| formula | symmetry | theory | remark | formation energy referenced to the Pmm2 phases of La$_4$Ga$_3$Al and La$_4$Ga$_3$Tl [meV atom⁻¹] |
|---|---|---|---|---|
| La8Ga6AlTl | Fmm2 | vdW-DF-cx | doubtful: it includes the strain energy of another functional's geometry | 1.611 |